Calculated properties

We ran r2SCAN+U on FeBrCl (#82) and found that its net magnetic moment is 0.0 μB per atom.

When NaYHg4O4 (#12) is calculated with r²SCAN, the net magnetic moment is 0.0 μB per atom.

When ZnBe2Se3 (#36) is calculated with r2SCAN+rVV10, the net magnetic moment is 0.0 μB per atom.

When O2H4SeBr2 (P1) is calculated with r2SCAN+D4, the net magnetic moment is 0.0 μB per atom.